{"formula": "aqueous [Hf(C4H4O5)(H2O)5]²⁺", "case": "dodecahedral, singlet, ligand bound by 1 alcohol O and 2 carboxyl O, protonated at carboxyl O; ligand, in any protonation state: L-malate", "xc": "B3LYP-D4/C-PCM with 12 explicit outer waters", "mean bond length from Hf to the ligand's alcohol O [Å]": 2.047, "mean bond length from Hf to the ligand's carboxyl O [Å]": 2.240, "mean bond length from Hf to water [Å]": 2.249, "number of hydrogen bonds donated to the outer waters": 9, "number of hydrogen bonds accepted from the outer waters": 3}